Within HSE06, W hopping between interstitial positions in ordered zinc-blende In0.5Ga0.5As (+2 charge state, unpaired electrons: 2) (remark: The search reached its limit of time before it had tried every likely hop, so a lower path is likelier than usual; If the spin changes on the way, to 4 unpaired electrons, the barrier in HSE06 could be as low as 0.90 eV) is found to have a migration barrier (within the (0 0 1) plane) of 1.05 eV.